Simulation summary

r²SCAN predicts that W2B (tungsten boride) (space group I4/mcm, No. 140) has a C11 of 579 GPa, a C12 of 219 GPa, a C13 of 247 GPa, a C33 of 555 GPa, a C44 of 160 GPa and a C66 of 191 GPa.
r²SCAN predicts that Pd4Ag3Te (palladium silver telluride) (space group I4/mmm, No. 139) has a Drude plasma energy ħΩ_p of 4.33 eV, a √⟨v_F²⟩ of 5.49 ×10⁵ m/s, an interconnect figure of merit ρλ of 15.6 ×10⁻¹⁶ Ω m², a minimum plasma frequency of 3.52 eV, a maximum plasma energy ħω_p of 4.68 eV and a resistivity × MFP along the best axis of 13.8 ×10⁻¹⁶ Ω m².
r2SCAN + spin-orbit coupling predicts that Ca3Pb(CO3)4 (space group R32, No. 155) has an energy separation of the spin-split valence bands of 0.00 meV, a spin splitting ΔCB of 82 meV and a linear spin-splitting coefficient of the conduction band of 0.21 eV Å.
r²SCAN gives intermetallic La3In2Al2 (space group C2/m, No. 12) a zz component of the In electric-field-gradient tensor in its principal axis system of -9.39 ×10²¹ V/m², an electric field gradient asymmetry η at the indium nucleus of 0.21, an In quadrupolar coupling magnitude of 175 MHz, a highest NQR transition frequency for In of 29.1 MHz, a zz component of the Al electric-field-gradient tensor in its principal axis system of 0.61 ×10²¹ V/m² and an electric field gradient asymmetry η at the aluminum nucleus of 0.09.
r²SCAN predicts that intermetallic Hf2Pd3Cu4 (space group C2/m, No. 12) has a product of resistivity and electron mean free path along the least favourable axis of 24.2 ×10⁻¹⁶ Ω m².
r²SCAN gives intermetallic TiTa2Rh3 (space group Cmmm, No. 65) a Drude plasma energy ħΩ_p of 4.94 eV, a √⟨v_F²⟩ of 4.17 ×10⁵ m/s, an interconnect figure of merit ρλ of 9.86 ×10⁻¹⁶ Ω m², a minimum plasma frequency of 3.69 eV, a maximum plasma energy ħω_p of 5.47 eV and a resistivity × MFP along the best axis of 7.98 ×10⁻¹⁶ Ω m².
r²SCAN gives MgAu12Zn6 (space group R-3) a Zn quadrupolar coupling magnitude of 5.09 MHz and a highest NQR transition frequency for Zn of 1.42 MHz.
r²SCAN gives Zn2Al3 (space group C2/m) a Zn 3d PDOS per atom integrated over occupied states of 9.9, a zinc 3d band centre (filled states only, Fermi level at zero) of -7.98 eV, an Al 3p PDOS per atom integrated over occupied states of 2.4 and an aluminum 3p band centre (filled states only, Fermi level at zero) of -4.48 eV.
r²SCAN gives intermetallic HfCu4Be (space group R3m, No. 160) an imaginary dielectric function ε2 (interband only) at 3 eV of 13 and an imaginary dielectric function ε2 (interband only) at 5 eV of 7.8.
r²SCAN gives Zr4AgN2 (zirconium silver nitride) (space group Cmcm, No. 63) a Zr 4d PDOS per atom integrated over occupied states of 2.8, a zirconium 4d band centre (filled states only, Fermi level at zero) of -2.30 eV, an Ag 4d PDOS per atom integrated over occupied states of 9.6, a silver 4d band centre (filled states only, Fermi level at zero) of -5.62 eV, a N 2p PDOS per atom integrated over occupied states of 4.1 and a nitrogen 2p band centre (filled states only, Fermi level at zero) of -4.67 eV.
HSE06 gives CsPbNbS4 (cesium lead niobium sulfide) (space group P21/m, No. 11) a calculated minimum direct band gap of 3.17 eV, a calculated Eg^SOC of 2.80 eV and a calculated Eg^dir (with SOC) of 2.96 eV.
r2SCAN+rVV10 predicts that K3PaZr2Te6 (space group C2/m) has an atomic volume of 32.5 Å³ per atom.
r²SCAN gives intermetallic Ta3WIr4 (space group Pmmm, No. 47) a D(EF) with spin-orbit interaction of 0.54 per eV per atom and a cohesive energy per atom with spin-orbit coupling (SOC) of 7.54 eV atom⁻¹.
r²SCAN predicts that intermetallic Sr4Ca3Pt2 (space group C2/m, No. 12) has an average volume of strontium atoms by Bader partitioning of 33.5 Å³, an average volume of calcium atoms by Bader partitioning of 33.2 Å³ and an average volume of platinum atoms by Bader partitioning of 51.3 Å³.
r²SCAN predicts that AgIr2O6 (silver iridium oxide) (space group P-31m, No. 162) has a magnetic moment of 0.00 μB/atom.
r2SCAN+rVV10 shifted to the HSE06 gap gives Rb2SmAcSe4 (rubidium samarium actinium selenide) (space group P2/m, No. 10) (remark: 4f levels left out) an absorption threshold for vertical transitions at α = 1 μm⁻¹ of 3.22 eV, a calculated absorption onset relative to the band gap of 0.30 eV, an absorption threshold for vertical transitions at α = 10 μm⁻¹ of 3.47 eV, an absorption coefficient at 589 nm from direct transitions of 0.00 per μm and an ideal PCE at 0.5 μm absorber thickness (direct transitions only) of 2.6 %.